Compound	Space group	Case	Method	Remark	Result	experiment
monoclinic F$_5$MgV	C2/c, #15	-	DFT (LDA)	-	largest local magnetic moment (spin contribution) 1.847 μ_B	-
tetragonal Cl$_2$CrF$_4$La	I4/mmm, #139	-	HSE12s	-	largest local magnetic moment (spin contribution) 2.897 μ_B	-
rambergite (manganese(II) sulfide)	-	ferromagnetic alignment	hybrid DFT (HSE06)	-	largest local magnetic moment (spin contribution) 4.517 μ_B	MnS (wurtzite, P63mc): ordered moment 5 μB (for Mn)
orthorhombic BrCl$_2$CuIRb$_2$	Amm2, #38	-	DFT (r2SCAN)	not the ground state; doubtful: two programs disagree under PBEsol	largest local magnetic moment (spin contribution) 0.462 μ_B	-
rhombohedral Ba$_3$NiO$_4$	R$\bar{3}$c, #167	-	DFT (r2SCAN)	-	largest local magnetic moment (spin contribution) 1.304 μ_B	-
monoclinic CrF$_4$Ge	C2/c, #15	under 3 GPa pressure	DFT (r2SCAN)	doubtful: two programs disagree under PBEsol	largest local magnetic moment (spin contribution) 3.274 μ_B	-
Ba2FeTaO6	Fm-3m	spins 120° spiral	DFT-PBEsol	-	largest local magnetic moment (spin contribution) 3.968 μ_B; energy referenced to the calculation started from parallel spins -25.10 meV per Fe atom	-
monoclinic BaCaCo$_2$O$_8$	C2, #5	-	hybrid DFT (HSE06)	-	largest local magnetic moment (spin contribution) 0.983 μ_B	-
tetragonal Fe$_2$O$_6$SrZr	P4/mmm, #123	-	HSEsol	-	largest local magnetic moment (spin contribution) 2.120 μ_B	-
NiO	R-3m	+0.75% uniaxial strain along [1-100]	RS-DDH	-	largest local magnetic moment (spin contribution) 1.583 μ_B	unstrained NiO (rhombohedral, R-3m): ordered moment 2 μB (for Ni, neutron diffraction)
cubic AlFe$_4$Hf	F$\bar{4}$3m, #216	spin arrangement: tetrahedral	DFT-PBEsol	-	largest local magnetic moment (spin contribution) 1.066 μ_B; energy referenced to the calculation started from parallel spins 128.2 meV per Fe atom	-
cubic CaF$_6$Mn	Fm$\bar{3}$m, #225	-	SCAN	-	largest local magnetic moment (spin contribution) 2.693 μ_B	-
rhombohedral F$_6$MoNi	R$\bar{3}$, #148	uniaxial strain ∥ [0001]: +2.4%, transverse dimensions constant	DFT (r2SCAN)	-	largest local magnetic moment (spin contribution) 1.738 μ_B; E$_{strain}$ 2.186 meV/atom; σ (uniaxial, tension positive) 2.337 GPa	-
cubic AlCrF$_6$	Fm$\bar{3}$m, #225	-	HLE17	-	largest local magnetic moment (spin contribution) 2.907 μ_B	-
tetragonal Ba$_2$CuO$_7$Si$_2$	P$\bar{4}$2$_1$m, #113	under 6 GPa pressure	DFT (r2SCAN)	-	largest local magnetic moment (spin contribution) 0.700 μ_B	-
trigonal FeH$_6$LiNa$_2$	P$\bar{3}$m1, #164	uud state	LDA (VWN)	-	largest local magnetic moment (spin contribution) 1.018 μ_B	-